Simulation summary

Ba2Si5N8 (Pmn21) by r2SCAN (remark: signs depend on the cell's orientation) -> piezoelectric matrix element e15 (stress-charge form) 0.18 C/m2, piezoelectric matrix element e24 (stress-charge form) 0.07 C/m2, piezoelectric matrix element e31 (stress-charge form) 0.14 C/m2, piezoelectric matrix element e32 (stress-charge form) 0.10 C/m2, piezoelectric matrix element e33 (stress-charge form) -0.19 C/m2
Ag2CdSiO4 (I-4) by r2SCAN (remark: signs depend on the cell's orientation) -> piezoelectric matrix element e14 (stress-charge form) -0.09 C/m2, piezoelectric matrix element e15 (stress-charge form) -0.23 C/m2, piezoelectric matrix element e31 (stress-charge form) -0.66 C/m2, piezoelectric matrix element e36 (stress-charge form) 0.06 C/m2
ZnGaON (Pca21) by r2SCAN (remark: signs depend on the cell's orientation) -> piezoelectric matrix element e15 (stress-charge form) -0.38 C/m2, piezoelectric matrix element e24 (stress-charge form) -0.39 C/m2, piezoelectric matrix element e31 (stress-charge form) -0.58 C/m2, piezoelectric matrix element e32 (stress-charge form) -0.62 C/m2, piezoelectric matrix element e33 (stress-charge form) 0.91 C/m2
Ag2MnSnS4 (Pmn21) by r2SCAN and PBEsol+U (remark: signs depend on the cell's orientation) -> piezoelectric matrix element e15 (stress-charge form) 0.14 C/m2, piezoelectric matrix element e24 (stress-charge form) 0.20 C/m2, piezoelectric matrix element e31 (stress-charge form) 0.19 C/m2, piezoelectric matrix element e32 (stress-charge form) 0.20 C/m2, piezoelectric matrix element e33 (stress-charge form) -0.36 C/m2
PbReO4Cl (Pmn21) by r2SCAN (remark: signs depend on the cell's orientation) -> piezoelectric matrix element e15 (stress-charge form) 0.72 C/m2, piezoelectric matrix element e24 (stress-charge form) 0.36 C/m2, piezoelectric matrix element e31 (stress-charge form) 0.92 C/m2, piezoelectric matrix element e32 (stress-charge form) 0.81 C/m2, piezoelectric matrix element e33 (stress-charge form) 1.61 C/m2
Tl2HgGeTe4 (I-42m) by r2SCAN+rVV10 and r2SCAN (remark: signs depend on the cell's orientation) -> piezoelectric matrix element e14 (stress-charge form) 0.40 C/m2, piezoelectric matrix element e36 (stress-charge form) 0.40 C/m2
Li4Zn(NH2)6 (C2221) by r2SCAN (remark: signs depend on the cell's orientation) -> piezoelectric matrix element e14 (stress-charge form) -0.02 C/m2, piezoelectric matrix element e25 (stress-charge form) 0.03 C/m2, piezoelectric matrix element e36 (stress-charge form) 0.00 C/m2
InGa2N3 (Cc) by r2SCAN (remark: signs depend on the cell's orientation) -> piezoelectric matrix element e11 (stress-charge form) 0.39 C/m2, piezoelectric matrix element e12 (stress-charge form) -0.45 C/m2, piezoelectric matrix element e13 (stress-charge form) 0.01 C/m2, piezoelectric matrix element e15 (stress-charge form) 0.26 C/m2, piezoelectric matrix element e24 (stress-charge form) 0.25 C/m2, piezoelectric matrix element e26 (stress-charge form) -0.42 C/m2
IrF4 (Fdd2) by r2SCAN and HSE06 (remark: signs depend on the cell's orientation) -> piezoelectric matrix element e15 (stress-charge form) 0.00 C/m2, piezoelectric matrix element e24 (stress-charge form) 0.08 C/m2, piezoelectric matrix element e31 (stress-charge form) 0.19 C/m2, piezoelectric matrix element e32 (stress-charge form) 0.25 C/m2, piezoelectric matrix element e33 (stress-charge form) 0.34 C/m2
LuBiO3 (R3c) by r2SCAN (remark: signs depend on the cell's orientation) -> piezoelectric matrix element e15 (stress-charge form) -2.28 C/m2, piezoelectric matrix element e22 (stress-charge form) -1.77 C/m2, piezoelectric matrix element e31 (stress-charge form) -3.33 C/m2, piezoelectric matrix element e33 (stress-charge form) -2.30 C/m2
Zn2TiO4 (P4322) by r2SCAN (remark: signs depend on the cell's orientation) -> piezoelectric matrix element e14 (stress-charge form) -0.03 C/m2
3R-ZnIn2S4 by r2SCAN+rVV10 and r2SCAN (remark: signs depend on the cell's orientation) -> piezoelectric matrix element e15 (stress-charge form) 0.04 C/m2, piezoelectric matrix element e22 (stress-charge form) 0.01 C/m2, piezoelectric matrix element e31 (stress-charge form) 0.34 C/m2, piezoelectric matrix element e33 (stress-charge form) 1.09 C/m2
LaSi3N5 (P212121) by r2SCAN (remark: signs depend on the cell's orientation) -> piezoelectric matrix element e14 (stress-charge form) 0.50 C/m2, piezoelectric matrix element e25 (stress-charge form) 0.37 C/m2, piezoelectric matrix element e36 (stress-charge form) 0.27 C/m2
La3AlO6 (Cmc21) by r2SCAN (remark: signs depend on the cell's orientation) -> piezoelectric matrix element e15 (stress-charge form) 0.19 C/m2, piezoelectric matrix element e24 (stress-charge form) 0.04 C/m2, piezoelectric matrix element e31 (stress-charge form) -0.31 C/m2, piezoelectric matrix element e32 (stress-charge form) -0.53 C/m2, piezoelectric matrix element e33 (stress-charge form) -0.13 C/m2
K2ZnSi2O6 (C2221) by r2SCAN (remark: signs depend on the cell's orientation) -> piezoelectric matrix element e14 (stress-charge form) -0.20 C/m2, piezoelectric matrix element e25 (stress-charge form) -0.18 C/m2, piezoelectric matrix element e36 (stress-charge form) -0.18 C/m2
Ca2MnVO7 (Cm) by r2SCAN+U and HSE06 (remark: signs depend on the cell's orientation) -> piezoelectric matrix element e11 (stress-charge form) 0.72 C/m2, piezoelectric matrix element e12 (stress-charge form) -0.07 C/m2, piezoelectric matrix element e13 (stress-charge form) -0.02 C/m2, piezoelectric matrix element e15 (stress-charge form) -0.27 C/m2, piezoelectric matrix element e24 (stress-charge form) 0.04 C/m2, piezoelectric matrix element e26 (stress-charge form) -0.04 C/m2
MgCd3Te4 (Amm2) by r2SCAN+rVV10 and r2SCAN (remark: signs depend on the cell's orientation) -> piezoelectric matrix element e15 (stress-charge form) 0.10 C/m2, piezoelectric matrix element e24 (stress-charge form) -0.11 C/m2, piezoelectric matrix element e31 (stress-charge form) 0.11 C/m2, piezoelectric matrix element e32 (stress-charge form) -0.11 C/m2, piezoelectric matrix element e33 (stress-charge form) -0.01 C/m2
CdSe (R3m) by r2SCAN+rVV10 and r2SCAN (remark: signs depend on the cell's orientation) -> piezoelectric matrix element e15 (stress-charge form) -0.14 C/m2, piezoelectric matrix element e22 (stress-charge form) 0.06 C/m2, piezoelectric matrix element e31 (stress-charge form) -0.17 C/m2, piezoelectric matrix element e33 (stress-charge form) 0.30 C/m2
wurtzite CuI (P63mc) by r2SCAN+rVV10 and r2SCAN (remark: signs depend on the cell's orientation) -> piezoelectric matrix element e15 (stress-charge form) -0.04 C/m2, piezoelectric matrix element e31 (stress-charge form) -0.08 C/m2, piezoelectric matrix element e33 (stress-charge form) 0.10 C/m2
Cu4SnP10 (R3m) by r2SCAN (remark: signs depend on the cell's orientation) -> piezoelectric matrix element e15 (stress-charge form) 0.09 C/m2, piezoelectric matrix element e22 (stress-charge form) -0.13 C/m2, piezoelectric matrix element e31 (stress-charge form) 0.31 C/m2, piezoelectric matrix element e33 (stress-charge form) 0.14 C/m2
chalcopyrite ZnGeN2 by r2SCAN (remark: signs depend on the cell's orientation) -> piezoelectric matrix element e14 (stress-charge form) 0.40 C/m2, piezoelectric matrix element e36 (stress-charge form) 0.34 C/m2
TaIrSe4 (Cm) by r2SCAN+rVV10 and r2SCAN (remark: signs depend on the cell's orientation) -> piezoelectric matrix element e31 (stress-charge form) 0.04 C/m2, piezoelectric matrix element e32 (stress-charge form) 0.01 C/m2, piezoelectric matrix element e33 (stress-charge form) -0.23 C/m2, piezoelectric matrix element e35 (stress-charge form) 0.11 C/m2
Ag4ZrSe4 (I-42m) by r2SCAN+rVV10 and r2SCAN (remark: signs depend on the cell's orientation) -> piezoelectric matrix element e14 (stress-charge form) -0.31 C/m2, piezoelectric matrix element e36 (stress-charge form) -0.05 C/m2
La3AgGeS7 (P63) by r2SCAN (remark: signs depend on the cell's orientation) -> piezoelectric matrix element e14 (stress-charge form) -0.10 C/m2, piezoelectric matrix element e15 (stress-charge form) -0.21 C/m2, piezoelectric matrix element e31 (stress-charge form) -0.37 C/m2, piezoelectric matrix element e33 (stress-charge form) 0.57 C/m2
ZnS (P3m1) by r2SCAN (remark: signs depend on the cell's orientation) -> piezoelectric matrix element e15 (stress-charge form) -0.08 C/m2, piezoelectric matrix element e22 (stress-charge form) 0.00 C/m2, piezoelectric matrix element e31 (stress-charge form) -0.09 C/m2, piezoelectric matrix element e33 (stress-charge form) 0.16 C/m2
HgCdS2 (Pna21) by r2SCAN+rVV10 and r2SCAN (remark: signs depend on the cell's orientation) -> piezoelectric matrix element e15 (stress-charge form) 0.31 C/m2, piezoelectric matrix element e24 (stress-charge form) 0.28 C/m2, piezoelectric matrix element e31 (stress-charge form) 0.37 C/m2, piezoelectric matrix element e32 (stress-charge form) 0.37 C/m2, piezoelectric matrix element e33 (stress-charge form) -0.61 C/m2
ScNbNi2Sn2 (R3m) by r2SCAN (remark: signs depend on the cell's orientation) -> piezoelectric matrix element e15 (stress-charge form) -0.19 C/m2, piezoelectric matrix element e22 (stress-charge form) -0.33 C/m2, piezoelectric matrix element e31 (stress-charge form) -0.14 C/m2, piezoelectric matrix element e33 (stress-charge form) 0.02 C/m2
half-Heusler NbCoGe by r2SCAN (remark: signs depend on the cell's orientation) -> piezoelectric matrix element e14 (stress-charge form) -0.54 C/m2
SrLaMgRuO6 (Pc) by r2SCAN and HSE06 (remark: signs depend on the cell's orientation) -> piezoelectric matrix element e31 (stress-charge form) -0.12 C/m2, piezoelectric matrix element e32 (stress-charge form) 0.20 C/m2, piezoelectric matrix element e33 (stress-charge form) 0.03 C/m2, piezoelectric matrix element e35 (stress-charge form) -0.10 C/m2
Mg3Hg2Se5 (I-4m2) by r2SCAN+rVV10 and r2SCAN (remark: signs depend on the cell's orientation) -> piezoelectric matrix element e15 (stress-charge form) -0.32 C/m2, piezoelectric matrix element e31 (stress-charge form) -0.30 C/m2
Ba3V2O3S4 (P63) by r2SCAN and PBEsol+U (remark: signs depend on the cell's orientation) -> piezoelectric matrix element e14 (stress-charge form) 0.14 C/m2, piezoelectric matrix element e15 (stress-charge form) -0.10 C/m2, piezoelectric matrix element e31 (stress-charge form) -0.22 C/m2, piezoelectric matrix element e33 (stress-charge form) 0.37 C/m2
Zr2(PO4)2(SO4) (Cc) by r2SCAN (remark: signs depend on the cell's orientation) -> piezoelectric matrix element e31 (stress-charge form) 0.00 C/m2, piezoelectric matrix element e32 (stress-charge form) -0.04 C/m2, piezoelectric matrix element e33 (stress-charge form) -0.02 C/m2, piezoelectric matrix element e35 (stress-charge form) 0.06 C/m2